Calculated properties

Task: estimate the DFT (PBEsol) result for NbMoN2 in P-6m2.
Answer: cell parameter a 2.929 Å, lattice constant c 5.434 Å, crystallographic density Dx 8.918 g/cm^3 and nearest-neighbor distance averaged over all atoms 2.163 Å

Task: estimate the DFT (PBEsol) result for hexagonal LaRu3SiSb in #187 (uniaxially strained by +1.6% along [1-100]).
Answer: cell parameter a 5.806 Å, lattice constant c 3.776 Å, crystallographic density Dx 9.010 g/cm^3, nearest-neighbor distance averaged over all atoms 2.616 Å, d_min(Si–first shell) 2.446 Å and distance from Si to its farthest first-shell neighbor 2.464 Å